Computed values

A surface O atom (bonded to Si, and to Mo of the adsorbate; accepting 2 H bonds from O; 0.4 Å below the adsorbate-free surface's top heavy atom) beside reacted Mo(NMe2)4 (turned into C8H25MoN4 (with H from the slab, on O)) on am-SiO2 with a surface OH concentration of 4.1 per nm² (coverage 0.69 per nm²) was studied in PBEsol ΔSCF on r2SCAN+rVV10 geometries (remark: its lab check passed, but had no case like this; one small patch, and a learned potential made the glass; the surface is metastable, as it has a lower form; other products may be lower), where its EB(O 1s) (adsorbate-free surface E_vac = 0, calibrated to one experimental line) equals 536.09 eV and its ΔEB(O 1s) relative to the substrate line equals -2.07 eV. A surface O atom (bonded to Hf, and to Hf of the adsorbate; 0.4 Å above the adsorbate-free surface's top heavy atom) beside the adsorbed product of the step HfCl3* → HfCl2* + Cl* (earlier: HfCl4 dissociates at its bond to Cl) on clean m-HfO2(-111) (coverage 0.76 per nm²) was studied in HSE06 ΔSCF on r2SCAN+rVV10 geometries (remark: its lab check passed, but had no case like this; the product may have lower forms), where its EB(O 1s) (adsorbate-free surface E_vac = 0, calibrated to one experimental line) equals 534.93 eV and its ΔEB(O 1s) relative to the substrate line equals -0.55 eV.